## CH₃CH₂I(a) → CH₂CH₂I(a) + H(a) on the Mo(110) surface with a preadsorbed oxygen density of 10.7 atoms/nm², cell cross-section 1.12 nm^2
harmonic transition-state theory on RPBE//rev-vdW-DF2 results
remark: the layer has a lower arrangement that the search missed; the barrier may be too high, as the path starts above the reactants' lowest state; the layer rearranges into a higher form than its reference, and a lower one may exist; further bonds break past the saddle
log10 of the forward rate constant in s⁻¹ (200 °C): -3.7
log10 of the forward rate constant in s⁻¹ (300 °C): -1.0
log10 of the forward rate constant in s⁻¹ (400 °C): 0.9

## surface decomposition of IrO(chd)* to Ir(chd)* + O* on Ir(111), chd: 1,3-cyclohexadiene
harmonic transition-state theory on RPBE//rev-vdW-DF2 results
remark: an adsorbate's ring lies on the surface, and has nearly left its metal
log10 of the forward rate constant in s⁻¹ (200 °C): 13.0
log10 of the forward rate constant in s⁻¹ (300 °C): 13.1
log10 of the forward rate constant in s⁻¹ (400 °C): 13.1

## the reaction AlH3(N(CH3)3)* → AlH3* + N(CH3)3* on Rh(111) precovered with 9.9 F per nm², 1.01 nm² cell
harmonic transition-state theory on optB88-vdW//rev-vdW-DF2 results
remark: the same calculation in rev-vdW-DF2 missed its lab check on clean surfaces' barriers; an adsorbed state may be short-lived; it may split as it lands; may be too fast, as any rise to the separated fragments isn't counted
log10 of the forward rate constant in s⁻¹ (200 °C): -9.2
log10 of the forward rate constant in s⁻¹ (300 °C): -5.2
log10 of the forward rate constant in s⁻¹ (400 °C): -2.3

## reaction Ru(C6H6)(chd)* → Ru(cyclo[CCHCHCHCHCH])(chd)* + H* on Ru(10-15), chd: 1,3-cyclohexadiene
harmonic transition-state theory on rev-vdW-DF2 results
remark: this method missed its lab check on barriers; an adsorbate's ring lies on the surface, and has nearly left its metal
log10 of the forward rate constant in s⁻¹ (200 °C): 11.7
log10 of the forward rate constant in s⁻¹ (300 °C): 12.0
log10 of the forward rate constant in s⁻¹ (400 °C): 12.2
log10 of the backward rate constant in s⁻¹ (300 °C, per site at unit coverages): -6.0

## RuCl₂(CO)₃* → RuCl(CO)₃* + Cl* step on RuAl(100) with Al termination and 3.7 Cl per nm² preadsorbed, cell cross-section 1.07 nm^2
harmonic transition-state theory on optB88-vdW//rev-vdW-DF2 results
remark: the same calculation in rev-vdW-DF2 missed its lab check on clean surfaces' barriers; the barrier may be too high, as the path starts above the reactants' lowest state; the search may have missed a lower arrangement of the layer; may be too fast, as any rise to the separated fragments isn't counted
log10 of the forward rate constant in s⁻¹ (200 °C): 3.0
log10 of the forward rate constant in s⁻¹ (300 °C): 4.7
log10 of the forward rate constant in s⁻¹ (400 °C): 5.9
log10 of the reaction probability per collision from the gas (300 °C, if the layer doesn't block it): 0.0